Computed values

[RPBE] isolated W adatom on 2 ML of pseudomorphic Pd on Cu(100) (remark: not checked against measurements; the adatom is metastable, as it's lower once it enters or rearranges the surface; it may sink or react before it hops; the adatom is partly embedded, or the surface buckles under it; probably depends on the cell's size; the added element's arrangement is assumed): E_exch, barrier for swapping with a top-layer atom = 0.183 eV
[PBEsol] single adatom of Cu on Ta(110) with one quarter of its top-layer sites taken by Mn (remark: not checked against measurements; the clean slab's structure differs between functionals; the added element's arrangement is assumed): E_exch, barrier for swapping with a top-layer atom = 0.926 eV
[RPBE] single Nb atom adsorbed on Zr(0001) (remark: the same calculation in r2SCAN+rVV10 missed its lab check on barriers; probably depends on the cell's size; the program warned about an electronic state; the slab's magnetism may be an artefact): E_exch, barrier for swapping with a top-layer atom = 0.754 eV